Formula & Symmetry & Case & Method & Theoretical lowest direct band-gap energy E_dir [eV] \\
\hline
CaAgTeF & P4/nmm & +1% uniaxial strain along [001], other dimensions held & DD-r2SCANH & 2.511 \\